Calculated properties

With r²SCAN, we obtain for trigonal KCrTe<sub>2</sub> (potassium chromium telluride) (No. 164) a maximum local magnetic moment of 3.25 μB, a magnetic polarization J of 0.00 T and an energy advantage of parallel spin alignment over the best alternative arrangement of 0.0 meV per magnetic atom.
Calculations on Sc4Hf4Ni2Al9 (P-6m2) with r²SCAN yield a net spin moment of 0.00 Bohr magnetons per atom.